Calculated properties

Crystal	Space group	Functional	Shortest As–neighbor distance in the first coordination shell [Å]	Longest As bond length in the first coordination shell [Å]
monoclinic SnIn2BeAs2P2	C2	HSE06	2.308	2.308
Ga3AlNAs3	Pm	r²SCAN	2.358	2.560
MoAs2	C2/m	r²SCAN	2.439	2.947
NbAsP	C2/m	r²SCAN	2.399	2.773